Calculations on the reaction Co(CH2CHCH2)(CO)3* → Co(CO)3* + CH2CHCH2* on Si-terminated CoSi2(111) precovered with 8.1 H per nm² (1.49 nm² cell) with RPBE//rev-vdW-DF2 (remark: the layer has a lower arrangement that the search missed; a lower path may have been missed; the reactant is unbound in this method, so this means little) yield an activation barrier from the adsorbed reactant of 0.36 eV.
Calculations on the etch step (*O)3Si(CH3) + Cl(g) → (*O)3Si(CH2•) + HCl(g) (Cl• taking H) on low-cristobalite SiO2(101) carrying 4.9 single silanol (≡Si–OH) sites per nm² (1.63 nm² cell) with RPBE//r2SCAN+rVV10 (remark: r2SCAN+rVV10 missed its lab check on barriers; semilocal DFT tends to lower or remove radicals' barriers; without the halogen atom's spin-orbit coupling) yield a transition-state energy (relative to the separated reactants) of -0.05 eV.
With r²SCAN, we obtain for P diffusion in fcc Rh along the Σ3 (111) symmetric tilt grain boundary with tilt axis [1-10] (remark: this method missed its lab check) a migration barrier of the pair of substitutional P and a vacancy on Rh sites (along [1-10]) of 0.67 eV, a migration barrier of the pair of substitutional P and a vacancy on Rh sites (along [11-2]) of 0.67 eV, a migration barrier of the P interstitial or interstitialcy (along [1-10]) of 1.46 eV and a migration barrier of the P interstitial or interstitialcy (along [11-2]) of 1.46 eV.
With PBEsol, we obtain for the band of the rock of CH3 bonded to C (mixed with the twist of CH2 bonded to C and Zn; the lower in wavenumber of 2 such; 2 modes per cell) at the reacting site after the step O-H* + ZnEt2 → O-ZnEt* + C2H6 on amorphous InGaZnO4 surface carrying 6.9 × 10¹⁴ OH/cm² (1.2 nm² cell) (remark: not checked against measurements; one small patch, and a learned potential made the glass; the product may have lower forms) an infrared intensity (per cell, field normal to the surface) of 1.3 km/mol.
With r²SCAN, we obtain for an O atom (bonded to 3 Ga at 1.85 to 1.90 Å) in amorphous ternary oxide containing indium and gallium in a mole ratio of 1 to 5 (defect-free, quenched sample 5) (remark: such values missed their lab check; a learned potential made the glass) a quadrupole coupling C_Q of ¹⁷O of 4.10 MHz and a field-gradient asymmetry η of 0.51.
Calculations on an isolated [110] wire in vacuum, 2.05 nm in diameter, of Au in Fm-3m, No. 225 (55 atoms per repeat, 300 K, current along the wire, by projection on atomic spheres) with r²SCAN yield a share of the ballistic conductance (on the undercoordinated atoms) of 43.0 %.
With HSE06 on r2SCAN geometries, we obtain for an O atom (bonded to 3 Ga at 1.80 to 2.05 Å) in amorphous ternary oxide containing gallium and zinc in a mole ratio of 5 to 1 (defect-free, quenched sample 3) (remark: such values missed their lab check; a learned potential made the glass) a quadrupole coupling C_Q of ¹⁷O of 4.83 MHz.
Calculations on an excess chlorine atom in a-Ru72B28 (in one cell, at the highest saddle of the easiest endless path, with nearby atoms Ru 2.16, Ru 2.16, Ru 2.19, Ru 2.67 Å away) with r²SCAN (remark: a learned potential made the glass) yield a Bader charge of Cl of -0.51 e, a rough partial volume of Cl of 19.5 Å³ and a largest displacement of a host atom (one of B) of 1.73 Å.
Calculations on a Ga atom (bonded to 5 O; 2.91 Å from the defect) at an O vacancy holding two H (charge +2; as one H on metal and a hydroxyl; the missing O was bonded to 2 In and 1 Ga; nearest metals Ga at 1.9 Å, In at 2.3 Å, In at 2.4 Å, In at 3.4 Å and Ga at 3.5 Å) in amorphous ternary oxide containing indium and gallium in a mole ratio of 1 to 2 with r²SCAN (remark: such values missed their lab check; a learned potential made the glass; includes a lasting rearrangement of the glass; the sign means little, as η is near 1) yield a quadrupole coupling C_Q of ⁷¹Ga of 19.3 MHz and a field-gradient asymmetry η of 1.
With PW6B95-D3(BJ)//ωB97X-D3(BJ), we obtain for the gas-phase abstraction Sc(Me-amd)3 + OH → Sc(CH3NC(CH2)NCH3)(Me-amd)2 + H2O (Me-amd: N,N'-dimethylacetamidinate) (remark: the same calculation in ωB97M-V missed its lab check on activation energies) an activation enthalpy at 298 K (from separated reactants, doublet path) of -24.7 kJ/mol.
Calculations on a Ruddlesden-Popper Sr5Ti4O13 supercell (2 f.u.) containing 1 La on the Sr sublattice and 1 Sc on the Ti sublattice (lowest arrangement found, stress-free, space group P1, the ideal Ruddlesden-Popper cell's axes a ≤ b) with LDA (remark: the same calculation in r2SCAN+rVV10 missed its lab check; the cell is polar, so this may be a frozen ferroelectric's response) yield a soft-mode frequency along a of 83 cm-1, a soft-mode frequency along b of 126 cm-1, a soft-mode frequency along c of 300 cm-1, a soft-mode share of the ionic permittivity along a of 0.19, a soft-mode share of the ionic permittivity along b of 0.16 and a soft-mode share of the ionic permittivity along c of 0.23.
Calculations on the reaction Ti(N(CH3)2)Cl* → Ti(N(CH3)2)* + Cl* on Si/Ti-terminated C54-TiSi2(131) (axes a < b < c) with optB88-vdW//rev-vdW-DF2 (remark: this method puts whole depositions too far uphill) yield a reaction energy (each species adsorbed separately) of 1.05 eV.